Crystal; Case; Theory; Remark; Segregation energy referenced to the identical defect in bulk Al3Sc (negative values favor segregation) [eV]
diffusion of the pair of substitutional Ta and a vacancy on Al sites along the Σ5 (210)[001] symmetric tilt grain boundary in L12 Al3Sc; -; DFT (PBEsol); not checked against measurements; -1.24
diffusion of the pair of substitutional Ag and a vacancy on Al sites along the coincidence interface of Al3Sc(111) with O-terminated α-quartz SiO2(0001); 3:4 lattice match, 30° rotation, strains of 1.7% and 1.7% in SiO2; RPBE; "the same calculation in r2SCAN missed its lab check; an idealized interface; a lower structure may exist"; -1.81
diffusion of the pair of substitutional S and a vacancy on Al sites along the coincidence interface of Al3Sc(111) with Ti(0001); 1:4 coincidence cell, rotation angle 0°, Ti strained by -1.6% and -1.6%; DFT (PBEsol); "the same calculation in r2SCAN missed its lab check; an idealized interface"; -0.84
diffusion of the interstitial F along the coincidence interface of Al3Sc(111) with Ta-terminated WC-type TaN(0001); 1:4 lattice match, 0° rotation, strains of -1.6% and -1.6% in TaN; DFT (PBEsol); "the same calculation in r2SCAN missed its lab check; an idealized interface"; -0.23